H-substituted SnO₂ (P42/mnm, O-site dopant fraction x = 2.08%, N_H = 1.1×10²¹ cm⁻³), neutral dopants on a regular lattice, r2SCAN cell of the dopant-free crystal, SOC off; TASK on r2SCAN geometries (remark: the same calculation in HSE06 missed its lab check); calculated ΔEg (undoped host, same electron density, jellium background): -0.021 eV; absorption-edge blueshift for the pristine host with as many added electrons and a uniform compensating background: 1.390 eV; optical effective mass for the same electron doping modelled by a uniform neutralising background instead of dopants: 0.412 m₀; unscreened plasma frequency of the undoped host with the same number of electrons in a jellium background: 1.96 eV
gaseous CH2CHCH2CH2CH2; ωB97M-V//ωB97X-D3(BJ) (remark: not checked against measurements); IP_ad (cation rearranges during geometry optimization): 6.70 eV
Ga₂O₃ with an amorphous structure, O atom (neighbours Ga at 1.97 Å (which has 4 O), Ga at 2.00 Å (5 O), Ga at 2.03 Å (5 O), Ga at 2.24 Å (5 O)), defect-free quenched configuration #2; r²SCAN (remark: not checked against measurements; a learned potential made the glass); initial-state O 1s core-level binding energy shift relative to the O average in the defect-free film: 0.60 eV
an isolated pair of neutral Cu and Os atoms, lowest electronic state found, relative to the separate atoms; scalar-relativistic PBE0 (remark: not checked against measurements); two-body interaction energy at 0.8 Å separation: 426.3 eV; two-body interaction energy at 0.9 Å separation: 251.0 eV
CCCCC* → CCCC* + C* on Si-terminated tetragonal WSi₂(112); rev-vdW-DF2 (remark: the saddle has no imaginary mode on a rigid slab); carbon–carbon distance in the transition structure (bond being broken): 2.34 Å; net Bader charge of the adsorbate at the transition state: -6.29 e; ΔZPE‡ (forward): -0.11 eV
monoclinic zirconium(IV) oxide (P2₁/c), Gaᵢ migration, path: the lowest for long-range travel along one line, charge +1; r²SCAN (remark: not checked against measurements); barrier height for migration: 2.66 eV
initially bare α-Al2O3(0001), after adsorbing 2.9 HF per nm², 1.37 nm² cell; HSE06//r2SCAN+rVV10; slab VBM vs. vacuum: -9.34 eV; E_CBM − E_vac of the slab: -3.40 eV
gas-phase dissociation AlCl(NHMe) → AlCl + NHMe; B2GP-PLYP-D3(BJ)//ωB97X-D3(BJ) (remark: not checked against measurements); dissociation energy at 0 K: 2.21 eV
an isolated pair of neutral Rb and In atoms, lowest electronic state found, relative to the separate atoms; scalar-relativistic ωB97M-V (remark: not checked against measurements); two-body interaction energy at 2.2 Å separation: 3.131 eV; two-body interaction energy at 2.4 Å separation: 1.491 eV; two-body interaction energy at 2.6 Å separation: 0.599 eV; two-body interaction energy at 2.8 Å separation: 0.138 eV; two-body interaction energy at 3 Å separation: -0.164 eV
O vacancy near the interface of a-SiO₂ on ML MoS₂, 2.5 Å into the amorphous SiO2 from interface 1, total charge 0, reaction: Si-Si + H2O → Si-OH + H-Si; HISS + transition-state theory with a kT/h prefactor (remark: one path at one site in one model; the reactants have a lower arrangement; not checked against measurements); base-10 logarithm of the zero-point-corrected forward rate in s⁻¹ at 125 °C: 0.1; base-10 logarithm of the zero-point-corrected forward rate in s⁻¹ at 400 °C: 5.6
amorphous InGaZnO4 of low density (5.53 g/cm³), Zn atom (bonded to 4 O; 3.97 Å from the defect) at an O vacancy (charge 0; the missing O was bonded to 1 Ga and 2 Zn; nearest metals Zn at 1.7 Å, Ga at 1.9 Å, Zn at 2.5 Å, Zn at 3.3 Å and Ga at 3.8 Å); r²SCAN (remark: not checked against measurements; a learned potential made the glass; it may ionize in a larger cell; with the core hole its sign may differ); initial-state Zn 1s core-level binding energy shift relative to the Zn average in the defect-free film: -0.10 eV; Zn 1s binding energy shift in the initial-state approximation, relative to the same atom without the defect: 0.04 eV
rutile titanium(IV) oxide (P4₂/mnm), iron substituting for titanium, charge 0, spin 2, about D2h symmetry, nucleus: Fe with 6 O at 1.87 to 2.06 Å, part of the defect and with the most spin; PBEsol on HSE06 geometries; site spin magnetisation (Voronoi-cell integration): 3.097 electrons
pair of neutral Ge and Lu atoms in vacuum, lowest-lying state found, measured from the free-atom dissociation limit; scalar-relativistic LDA (remark: not checked against measurements); two-body interaction energy at 1.4 Å separation: 26.90 eV; two-body interaction energy at 1.5 Å separation: 16.70 eV; two-body interaction energy at 1.6 Å separation: 10.05 eV; two-body interaction energy at 1.8 Å separation: 2.730 eV; two-body interaction energy at 2 Å separation: -0.534 eV; two-body interaction energy at 2.2 Å separation: -2.349 eV
the reaction Ni(CH3N(CH3)CH2CHN(CH3)CH3)Cl2* → NiCl2* + CH3N(CH3)CH2CHN(CH3)CH3* on Al/Ni-terminated NiAl(110); r2SCAN+rVV10//rev-vdW-DF2 (remark: this method puts whole depositions too far uphill); surface reaction energy ΔE, each adsorbate in its own cell: -0.15 eV
zinc-blende GaAs (F-43m), F on As's site, charge +1, spin 1/2, about Cs symmetry, nucleus: As with 4 Ga at 2.45 to 2.48 Å, 2.48 Å from the atom with the most spin; DD-PBE0 on HSE06 geometries (remark: this charge is never the stable one); eQV_zz/h at the ⁷⁵As nucleus: 20.4 MHz; site spin magnetisation (Voronoi-cell integration): 0.038 electrons
gas-phase ligand exchange Pt(acac)2 + Al(CH3)3 → Pt(acac)(CH3) + Al(acac)(CH3)2, acac: acetylacetonate; ωB97X-D3(BJ); change in entropy from reactants to products at 298 K and 1 bar: 29.8 J/(mol K); change in zero-point energy on reaction: 1.3 kJ mol⁻¹
dissociative ionization of gaseous BF(OH) to BF⁺ + OH + 2e⁻ by electron impact; ωB97M-V//ωB97X-D3(BJ) (remark: not checked against measurements); thermodynamic energy threshold E_thr at 0 K: 14.99 eV
chlorine-passivated Si(100)-2×1 surface with one chlorine atom on each dimer atom, etch step (*Si)2(*SiCl)SiCl + NH3(g) → (*Si)2(*SiCl)Si(NH2) + HCl(g) (NH3 replacing Cl), simulation box with 1.18 nm² in-plane area; HSE06-D3(BJ)//r2SCAN+rVV10 (remark: its k-points omit Γ, so the gap may be too wide; the saddle covers only a later part of the step); calculated thin-slab bandgap (transition state, surface states included): 1.96 eV
exchange reaction SiCl₄(g) + BH₃(g) → SiHCl₃(g) + BH₂Cl(g); transition-state theory with Eckart tunneling on r2SCAN-D4//ωB97X-D3(BJ) (remark: not checked against measurements); log10 of the high-pressure-limit rate constant (cm³ molecule⁻¹ s⁻¹) at 100 °C: -19.7; log10 of the high-pressure-limit rate constant (cm³ molecule⁻¹ s⁻¹) at 200 °C: -18.3; log10 of the high-pressure-limit rate constant (cm³ molecule⁻¹ s⁻¹) at 300 °C: -17.3; log10 of the high-pressure-limit rate constant (cm³ molecule⁻¹ s⁻¹) at 400 °C: -16.6
the aqueous conversion of [GaF3(H2O)3] (octahedral, singlet) to [GaF3(H2O)2] (trigonal bipyramidal, singlet), balanced by liquid water; PBE0-D3(BJ)/SMD//B3LYP-D4 with no outer waters (remark: not checked against measurements); standard Gibbs energy change at 25 °C: 2.8 kJ mol⁻¹
aqueous-phase dissociation according to [CeF₂(H₂O)₆]⁺ ⇄ H⁺ + [CeF₂(OH)(H₂O)₂] + 3 H₂O; PBE0-D3(BJ)/SMD//B3LYP-D4 with no outer waters and a literature proton hydration energy (remark: the same calculation in ωB97M-V/SMD missed its lab check; the method's mean absolute error on like measurements is 4.1 log units); pK_a at 25 °C: 10.4
methylated a-SiO₂ representing SiOCH, with surface densities of 2.8 nm⁻² for Si-CH₃ and 1.4 nm⁻² for OH, reaction C8H18O3P* + H2 → OctPO3H2 + H* at a full inhibitor layer of octylphosphonic acid (bound by OctPO3H2 + OH* → PC8H18O3* + H2O; 0.7 per nm²), 1.45 nm² of surface per supercell; ωB97M-V//r2SCAN+rVV10 (remark: r2SCAN+rVV10 missed its lab check on layers' densities and losses; one patch of a glass that a learned potential made; the slab may have a lower form); final-state energy with products adsorbed, relative to reactants at infinite separation: 0.94 eV; reaction energy including product desorption, relative to the separated reactants: 1.81 eV; desorption energy of the gaseous by-product: 0.87 eV
bare (1̄11) surface of monoclinic HfO₂, surface O atom (bonded to 2 Hf, and to B of the adsorbate; level with the adsorbate-free surface's top heavy atom) beside reacted B2H6 (rearranged), at a coverage of 0.76/nm²; PBEsol ΔSCF on r2SCAN+rVV10 geometries (remark: its lab check passed, but had no case like this; other products may be lower); EB(O 1s) (adsorbate-free surface E_vac = 0, calibrated to one experimental line): 536.33 eV; XPS chemical shift of O 1s from the substrate component: 0.68 eV
HF₂⁻-induced splitting of the Si–N bond of the water-solvated silicon nitride cluster Si(NHSiH₃)₂F-NHSiH₃, plus 3 explicit H2O, etchant conc. 1 M, proceeding associatively; ωB97M-V/SMD//B3LYP-D4 (remark: this method missed its lab check); Gibbs free energy of association of the separated reactants into the reactant complex at 25 °C: 21.1 kJ mol⁻¹; ΔG_TS1 relative to the sum of the isolated reactants (Si–F bond making, T = 25 °C): 37.5 kJ mol⁻¹; G_rel of the 1st intermediate (adduct, T = 25 °C, referenced to separated reactants): 11.1 kJ mol⁻¹; TS2 free energy vs. free reactants (2 H transfers, 25 °C): 29.6 kJ mol⁻¹; ΔG of the second intermediate vs. separated reactants (adduct, 25 °C): -2.4 kJ mol⁻¹; free energy of the third transition state (Si-N bond breaking) with respect to the isolated reactants at 25 °C: 9.7 kJ mol⁻¹